Simulation summary

Q: What does r²SCAN+rVV10 give for a Cl atom (in Cl3Nb; bonded to Nb; accepting an H bond from O; Cl-Nb 2.37 Å) of the adsorbed product of the step O-H* + O-NbCl4* → (O)2NbCl3* + HCl (earlier: NbCl5 binds at O-H and loses Cl as HCl) on amorphous SiO2 with 4.1 OH per nm² (coverage 0.69 per nm²) (remark: one small patch, and a learned potential made the glass; the surface is metastable, as it has a lower form; the product may have lower forms)?
A: The acceptor···H separation in the H bond accepted from O–H is 2.58 Å and the height above the topmost non-hydrogen atom of the adsorbate-free surface is 2.0 Å.